amorphous InGaZnO4 (cooled at 270 K/ps), Zn atom (bonded to 4 O; 3.88 Å from the defect) at an O vacancy (charge +2; the missing O was bonded to 2 In and 1 Ga; nearest metals Ga at 1.9 Å, In at 2.4 Å, In at 2.6 Å, Ga at 3.5 Å and Ga at 3.5 Å)
functional: r2SCAN meta-GGA
remark: such values missed their lab check; a learned potential made the glass
⁶⁷Zn quadrupolar coupling constant C_Q: -12.6 MHz
η (EFG): 0.84